Calculated properties

1. Mg4 P2 Se1 [P4/mmm], Cl on the Se site, on 1 of 4 sublattice sites: PBEsol (remark: doubtful: it includes the strain energy of another functional's geometry) substitutional energy -1.38 eV
2. Li2 Pt1 Sb1 [F-43m], Bi on the Sb site, on 1 of 8 sublattice sites: SevenNet-l3i5 (machine-learned potential) substitutional energy 0.54 eV
3. As1 Ga1 [I-4m2], Te on the As site, biaxial ε∥ = -3% on (001), doping level 1/16: PBE+D3 (remark: doubtful: it includes the strain energy of another functional's geometry) substitutional energy 1.10 eV
4. S5 Se1 Sn3 [P3m1], P on the S site (site 1 of 5), on 1 of 20 sublattice sites: PET-OMat-S (machine-learned potential) (remark: doubtful: it includes the strain energy of another functional's geometry) substitutional energy 1.96 eV
5. In2 S3 [P61], Al on the In site (5-fold site), on 1 of 12 sublattice sites: PBE (remark: doubtful: it includes the strain energy of another functional's geometry) substitutional energy -1.20 eV
6. Cu2 Na1 [Fd-3m], Cd on the Cu site, on 1 of 16 sublattice sites: r2SCAN substitutional energy -0.15 eV
7. Ga4TeSe3 [P3m1], Hg substituting for Ga (site 2 of 4), 1 in 16: LDA (remark: doubtful: it includes the strain energy of another functional's geometry) substitutional energy 0.90 eV
8. Cd1 Mg2 S4 Zn1 [R3m], Sb on the S site (next to 1 Mg and 3 Zn), on 1 of 16 sublattice sites: r2SCAN substitutional energy 3.23 eV
9. CuAu-I ordered In0.5Ga0.5As [P-4m2], Ge on the In site, on 1 of 8 sublattice sites: PET-MAD-S 1.6 (machine-learned potential) substitutional energy 0.75 eV
10. S4 Sn1 Ti1 [P-3m1], Br on the S site (next to 3 Ti), biaxial ε∥ = -1.2% on (0001), doping level 1/16: PBE+D3(BJ) substitutional energy -0.37 eV
11. zincblende GaSb [F-43m], P on the Sb site, on 1 of 16 sublattice sites: PET-OMAD-S (machine-learned potential) substitutional energy -0.27 eV
12. ordered Sn0.75Si0.25O2 [Cmmm], Cl on the O site (next to 1 Si and 2 Sn), on 1 of 16 sublattice sites: PBEsol substitutional energy 3.93 eV
13. Hg3Zn3S4Se2 [P3m1], Br substituting for Se (next to 4 Hg), 1 in 6: PET-MAD-S 1.6 (machine-learned potential) substitutional energy -0.42 eV
14. Li2ZnSnSe4 [I-4], Fe substituting for Zn, 1 in 4: MACE-MPA-0 (machine-learned potential) substitutional energy 1.39 eV
15. rocksalt MnO [Fm-3m], Sb on the Mn site, on 1 of 16 sublattice sites: PBE (remark: not the ground state) substitutional energy 2.29 eV
16. InGa5P3As3 [Pm], Ge substituting for P (site 2 of 3), 1 in 6: PBEsol substitutional energy 1.30 eV